First-principles data

Calculations on a single Ge interstitial in amorphous SiOₓ, x = 1.5 (charge state q = +1, electron chemical potential at midgap, average over the cells' most stable sites) with DD-PBE0 on r2SCAN geometries (remark: not checked against measurements; the glass is a bond-switching model; charge or spin leaves the guest in some cells) yield a solution energy with a gas-phase Ge atom as reference of -0.38 eV. With r2SCAN, we obtain for substitutional Ge on the Zr site (Ge_Zr) in ZrC in Fm-3m (remark: not checked against measurements) a solution energy of Ge relative to bulk Ge and bulk Zr of 6.86 eV. Calculations on interstitial Rh in amorphous Ta2O5 (charge state q = +2, electron chemical potential at midgap, average over the cells' most stable sites) with HSE06 on r2SCAN geometries (remark: not checked against measurements; a learned potential made the glass) yield a solution energy with a gas-phase Rh atom as reference of -3.94 eV. With PBEsol on r2SCAN geometries, we obtain for La on Al's site in Ta2AlC in P63/mmc (remark: not checked against measurements) a solution energy of La relative to bulk La and bulk Al of 3.23 eV. Calculations on interstitial Ni in amorphous Y2Si2O7 (charge state q = -1, electron chemical potential at midgap, average over the cells' most stable sites) with PBEsol on r2SCAN geometries (remark: not checked against measurements; a learned potential made the glass) yield a solution energy referenced to bulk Ni of 3.06 eV and a solution energy with a gas-phase Ni atom as reference of -2.40 eV. With r2SCAN+rVV10, we obtain for one triplet O2 molecule in ZrSiO4 with an amorphous structure (deepest energy well in a single cell, centered 2.52 Å from the closest atom of the undisturbed matrix, with a closest O–O contact of 2.63 Å) (remark: not checked against measurements; a learned potential made the glass; bonds of the glass change; the search can miss sites where the gas takes an electron or reacts) an incorporation energy E_inc (free-gas reference, negative means bound) of 0.05 eV and a change in zero-point energy on dissolution of 0.04 eV. With RPBE on r2SCAN geometries, we obtain for substitutional Sn on the Ir site (Sn_Ir) in IrAl in Pm-3m (remark: not checked against measurements; may not be converged with the cell's size) a solution energy of Sn relative to bulk Sn and bulk Ir of 4.53 eV. Calculations on iodine trapped by the nitrogen vacancy in Ti2N in P42/mnm (I with 8 Ti and 3 N neighbours, host Ti off its lattice sites, vacancy formation included, μ_I from I2 gas, μ_N from elemental N) with r2SCAN (remark: not checked against measurements) yield an E_sol (no ZPE) of 10.15 eV and a ZPE-corrected solution energy of 10.18 eV. With PBEsol on r2SCAN geometries, we obtain for interstitial In in amorphous Pd80Si20 (largest-void insertion with ionic relaxation, mean of the per-site values) (remark: not checked against measurements; a learned potential made the glass) a solution energy referenced to bulk In of -0.56 eV and an E_sol at the TS of the minimum-barrier hop (vs. bulk In) of 0.48 eV. Calculations on an extra Zn atom in borophosphosilicate glass with three B and two P to 14 Si (charge +1, Fermi level at mid-gap, mean over cells' lowest sites) with PBEsol on r2SCAN geometries (remark: not checked against measurements; the glass is a bond-switching model) yield a solution energy referenced to bulk Zn of 1.59 eV and a solution energy with a gas-phase Zn atom as reference of 0.01 eV. With PBEsol on r2SCAN geometries, we obtain for substitutional La on the Ni site (La_Ni) in NiSi in Pnma (chemical potentials bounded by the elemental phases or spontaneous vacancy formation, competing compounds not considered) (remark: not checked against measurements) a dissolution energy of La from bulk La (Ni-rich) of 4.94 eV and a dissolution energy of La from bulk La (Si-rich) of 3.76 eV. With r2SCAN on r2SCAN+rVV10 geometries, we obtain for one He atom in GeSe with an amorphous structure (most stable site in a single supercell, center 2.89 Å from the nearest unperturbed host atom, shortest guest–host distance d(He–Se) = 2.93 Å) (remark: not checked against measurements; a learned potential made the glass) an incorporation energy E_inc (free-gas reference, negative means bound) of 0.12 eV. With RPBE on rescaled r2SCAN geometries, we obtain for B trapped at a vacancy of N in TiAlN2 in I41/amd (B next to 3 Ti and 3 Al, including the vacancy's formation, B taken from α-rhombohedral B, removed N referred to the pure element) (remark: not checked against measurements) an E_sol (no ZPE) of 3.02 eV. With PBEsol on rescaled r2SCAN geometries, we obtain for a P interstitial (P_i) in Pt in Fm-3m (most favorable position, P 6-fold coordinated by Pt, with respect to P in gaseous P2) (remark: not checked against measurements; run without spin, though r2SCAN would give the crystal moments) an E_sol (no ZPE) of -0.27 eV and a dissolution energy with r2SCAN zero-point correction of -0.22 eV. Calculations on substitutional Rh on the Hf site (Rh_Hf) in HfN in Fm-3m with optB86b-vdW on r2SCAN geometries (remark: not checked against measurements) yield a solution energy of Rh relative to bulk Rh and bulk Hf of 3.90 eV. Calculations on substitutional Ga on the Al site (Ga_Al) in Ni2Al3 in P-3m1 (most stable of the symmetry-inequivalent sites, chemical-potential limits from the pure elements or the onset of spontaneous vacancies, other compounds neglected) with PBEsol on r2SCAN geometries (remark: not checked against measurements) yield a dissolution energy of Ga from bulk Ga (Ni-rich) of -0.81 eV and a dissolution energy of Ga from bulk Ga (Al-rich) of 0.22 eV.